Calculated properties

Ag5GaTe6 [C2/m, No. 12] by r2SCAN+rVV10 -> DOS-weighted average of E − EF over occupied Te 5s states -11.33 eV, per-atom electron population of the occupied Te(5p) states 4.5, DOS-weighted average of E − EF over occupied Te 5p states -2.86 eV
MgCuSn2P4 [I-4, No. 82] by r2SCAN -> DOS-weighted average of E − EF over occupied P 3p states -2.56 eV
Ta2V4C3As3 [C2/c, No. 15] by r2SCAN -> DOS-weighted average of E − EF over occupied As 4s states -12.02 eV, per-atom electron population of the occupied As(4p) states 3.7, DOS-weighted average of E − EF over occupied As 4p states -4.24 eV
In4Bi3 [R-3] by r2SCAN+rVV10 -> DOS-weighted average of E − EF over occupied Bi 6p states -2.77 eV
La5Si3C [P6_3/mcm, No. 193] by r2SCAN -> DOS-weighted average of E − EF over occupied C 2p states -1.29 eV
InSnSb [P6_3mc, No. 186] by r2SCAN+rVV10 -> DOS-weighted average of E − EF over occupied Sn 5p states -3.51 eV, per-atom electron population of the occupied Sb(5s) states 1.6, DOS-weighted average of E − EF over occupied Sb 5s states -9.48 eV, per-atom electron population of the occupied Sb(5p) states 3.4, DOS-weighted average of E − EF over occupied Sb 5p states -3.12 eV
EuMn2As2 [P-3m1, No. 164] by r2SCAN -> DOS-weighted average of E − EF over occupied As 4s states -11.46 eV, per-atom electron population of the occupied As(4p) states 4.2, DOS-weighted average of E − EF over occupied As 4p states -3.36 eV
YbTe [Fm-3m] by r2SCAN+rVV10 -> DOS-weighted average of E − EF over occupied Te 5p states -3.74 eV
GeTe2 [Ibam, No. 72] by r2SCAN+rVV10 -> DOS-weighted average of E − EF over occupied Te 5p states -2.14 eV
ThAs [Fm-3m] by r2SCAN+rVV10 -> DOS-weighted average of E − EF over occupied As 4p states -3.22 eV
La4BiTe7 [P-4m2, No. 115] by r2SCAN+rVV10 -> DOS-weighted average of E − EF over occupied Bi 6p states -2.61 eV, per-atom electron population of the occupied Te(5s) states 1.7, DOS-weighted average of E − EF over occupied Te 5s states -11.30 eV, per-atom electron population of the occupied Te(5p) states 4.3, DOS-weighted average of E − EF over occupied Te 5p states -2.97 eV
La3CAs [Cmcm, No. 63] by r2SCAN+rVV10 -> DOS-weighted average of E − EF over occupied As 4s states -10.51 eV, per-atom electron population of the occupied As(4p) states 3.8, DOS-weighted average of E − EF over occupied As 4p states -2.62 eV
YCo2As2 [I4/mmm, No. 139] by r2SCAN -> DOS-weighted average of E − EF over occupied As 4p states -4.96 eV
Y3Sb2As [I4/mmm, No. 139] by r2SCAN+rVV10 -> DOS-weighted average of E − EF over occupied As 4s states -10.44 eV, per-atom electron population of the occupied As(4p) states 4.0, DOS-weighted average of E − EF over occupied As 4p states -2.35 eV
La4CSeS2 [P2/m, No. 10] by r2SCAN+rVV10 -> DOS-weighted average of E − EF over occupied Se 4p states -4.19 eV, per-atom electron population of the occupied S(3p) states 4.6, DOS-weighted average of E − EF over occupied S 3p states -4.15 eV
Bi2CuS4 [Pnma] by r2SCAN+rVV10 -> DOS-weighted average of E − EF over occupied S 3p states -2.63 eV
ordered K1.5Li0.5USe3 [C2/m, No. 12] by r2SCAN+rVV10 -> DOS-weighted average of E − EF over occupied Se 4p states -2.68 eV
Ba2YMgTe5 [Cmc2_1, No. 36] by r2SCAN+rVV10 -> DOS-weighted average of E − EF over occupied Te 5p states -1.43 eV
Ca3Ga2Bi4 [C2/c, No. 15] by r2SCAN+rVV10 -> DOS-weighted average of E − EF over occupied Bi 6p states -2.50 eV
La3CSe2 [Fddd, No. 70] by r2SCAN+rVV10 -> DOS-weighted average of E − EF over occupied Se 4p states -3.96 eV
La2GeSe [Pmmn] by r2SCAN+rVV10 -> DOS-weighted average of E − EF over occupied Ge 4p states -0.84 eV, per-atom electron population of the occupied Se(4p) states 4.6, DOS-weighted average of E − EF over occupied Se 4p states -3.51 eV
Sr2Ca3LaTe6 [C2/m, No. 12] by r2SCAN+rVV10 -> DOS-weighted average of E − EF over occupied Te 5p states -3.71 eV
AgGeTe4 [P21/m] by r2SCAN+rVV10 -> DOS-weighted average of E − EF over occupied Te 5s states -11.26 eV, per-atom electron population of the occupied Te(5p) states 4.1, DOS-weighted average of E − EF over occupied Te 5p states -2.90 eV
In3BiSe [P2_1/m, No. 11] by r2SCAN+rVV10 -> DOS-weighted average of E − EF over occupied Bi 6p states -2.83 eV, per-atom electron population of the occupied Se(4p) states 4.5, DOS-weighted average of E − EF over occupied Se 4p states -3.16 eV